First-principles data

According to DD-PBE0 on HSE06 geometries, a V_{Zr} center in monoclinic zirconium oxide (P21/c, no. 14) (charge -1, spin 1/2, about C1 symmetry, nucleus: Zr with 7 O at 1.92 to 2.75 Å, 2.75 Å from the atom with the most spin) (remark: the state is in doubt) has an e²qQ/h (⁹¹Zr) of -65.4 MHz and a net spin within the atom's Voronoi cell of -0.004 electrons.